Simulation summary

HfMoO4 [Cmmm], (100) surface, 10.0 Å film by r2SCAN+rVV10 → work function 5.01 eV
hexagonal KLuO2 [P63/mmc], neutral H interstitial defect, supercell size: 32 atoms, reference: pure elements by LDA (remark: doubtful: it includes the strain energy of another functional's geometry) → formation energy 2.44 eV